Calculated properties

Task: estimate the MACE-MPA-0 (machine-learned potential) result for cubic RhZn7 intermetallic (space group Fm-3m, No. 225).
Answer: polycrystalline shear modulus in the Voigt-Reuss-Hill approximation 34.03 GPa, Young's modulus (Voigt–Reuss–Hill average) 91.14 GPa, C11 124.5 GPa, C12 79.34 GPa, C44 44.80 GPa and Poisson's ratio from the Hill-averaged bulk and shear moduli 0.339

Q: What does EAM (force field) give for trigonal Ag2Ni intermetallic (space group P-3m1, No. 164)?
A: The polycrystalline shear modulus in the Voigt-Reuss-Hill approximation is 38.41 GPa, the Young's modulus (Voigt–Reuss–Hill average) is 103.6 GPa, the C11 is 177.8 GPa, the C12 is 86.95 GPa, the C13 is 75.39 GPa and the C33 is 194.3 GPa.

Task: estimate the GGA-PBEsol result for orthorhombic magnesium vanadium oxide (Mg2VO3) (space group Immm, No. 71).
Answer: polycrystalline shear modulus in the Voigt-Reuss-Hill approximation 120.4 GPa, Young's modulus (Voigt–Reuss–Hill average) 293.9 GPa, highest spin magnetic moment among all atomic sites 2.299 μB, Poisson's ratio from the Hill-averaged bulk and shear moduli 0.220, isotropic aggregate VP 8.762 km s⁻¹ and polycrystalline transverse sound velocity 5.247 km s⁻¹

Task: estimate the EAM (force field) result for monoclinic Fe2Pt3Ni2 intermetallic (space group Cm, No. 8).
Answer: polycrystalline shear modulus in the Voigt-Reuss-Hill approximation 39.23 GPa, Young's modulus (Voigt–Reuss–Hill average) 109.9 GPa, Poisson's ratio from the Hill-averaged bulk and shear moduli 0.401, isotropic aggregate VP 3.894 km s⁻¹, polycrystalline transverse sound velocity 1.582 km s⁻¹ and θD from elastic constants 230.9 K